crystal, symmetry, functional, result
Cs4Ce3USe8, R-3m, r2SCAN+rVV10, "number of 5p electrons per cesium atom in filled states 6.0; cesium 5p band centre (filled states only, valence band top at zero) -9.93 eV; number of 5d electrons per cerium atom in filled states 1.7; number of 4f electrons per cerium atom in filled states 1.2; cerium 4f band centre (filled states only, valence band top at zero) -0.69 eV; number of 6d electrons per uranium atom in filled states 1.9"
tetragonal La2Ir4GaAs3, "P-4m2, #115", r²SCAN, number of 5d electrons per lanthanum atom in filled states 2.2; mean energy of the filled lanthanum 5d states measured from the Fermi level -3.06 eV; number of 4f electrons per lanthanum atom in filled states 0.2; mean energy of the filled lanthanum 4f states measured from the Fermi level -2.09 eV; number of 5d electrons per iridium atom in filled states 7.9; mean energy of the filled iridium 5d states measured from the Fermi level -3.19 eV
tetragonal LaCu2AlSi, "P4/nmm, #129", r²SCAN, number of 5d electrons per lanthanum atom in filled states 2.4; mean energy of the filled lanthanum 5d states measured from the Fermi level -2.39 eV; number of 4f electrons per lanthanum atom in filled states 0.2; mean energy of the filled lanthanum 4f states measured from the Fermi level -1.90 eV; number of 3d electrons per copper atom in filled states 9.7; mean energy of the filled copper 3d states measured from the Fermi level -3.44 eV
orthorhombic Tl2CuCl2F2, "Cmce, #64", r2SCAN+U+rVV10, "number of 6s electrons per thallium atom in filled states 1.9; thallium 6s band centre (filled states only, valence band top at zero) -2.84 eV; number of 6p electrons per thallium atom in filled states 0.6; thallium 6p band centre (filled states only, valence band top at zero) -3.09 eV; number of 3d electrons per copper atom in filled states 9.2; copper 3d band centre (filled states only, valence band top at zero) -4.00 eV"
trigonal Cu2InGaO4, "P-3m1, #164", r²SCAN, "number of 3d electrons per copper atom in filled states 9.6; copper 3d band centre (filled states only, valence band top at zero) -1.36 eV; number of 5s electrons per indium atom in filled states 0.5; indium 5s band centre (filled states only, valence band top at zero) -6.89 eV; number of 5p electrons per indium atom in filled states 0.7; indium 5p band centre (filled states only, valence band top at zero) -5.21 eV"
cubic InGa3Sb4, "P-43m, #215", r2SCAN+rVV10, "number of 5s electrons per antimony atom in filled states 1.4; antimony 5s band centre (filled states only, valence band top at zero) -9.61 eV; number of 5p electrons per antimony atom in filled states 3.4; antimony 5p band centre (filled states only, valence band top at zero) -2.92 eV"
monoclinic Mn2Pd4Au3, "C2/m, #12", r²SCAN, number of 3d electrons per manganese atom in filled states 5.4; mean energy of the filled manganese 3d states measured from the Fermi level -3.31 eV; number of 4d electrons per palladium atom in filled states 9.4; mean energy of the filled palladium 4d states measured from the Fermi level -2.60 eV; number of 5d electrons per gold atom in filled states 9.7; mean energy of the filled gold 5d states measured from the Fermi level -4.58 eV
rhombohedral LaGa3(BO3)4, "R32, #155", r²SCAN, "number of 5d electrons per lanthanum atom in filled states 1.1; lanthanum 5d band centre (filled states only, valence band top at zero) -3.09 eV; number of 4f electrons per lanthanum atom in filled states 0.2; lanthanum 4f band centre (filled states only, valence band top at zero) -2.12 eV; number of 4s electrons per gallium atom in filled states 0.5; gallium 4s band centre (filled states only, valence band top at zero) -6.71 eV"